Computed values

At the DD-RSH-CAM level, an Ag-on-Zn substitution in inverse spinel O<sub>4</sub>SnZn<sub>2</sub> (space group P4<sub>1</sub>22) (on the 4a site with 6 O neighbours at a mean 2.13 Å) (remark: this charge state isn't settled) shows a minimum Ag–O interatomic distance in charge state -1 of 2.28 Å and an Ag displacement from the ideal lattice site, charge state -1 of 0.12 Å.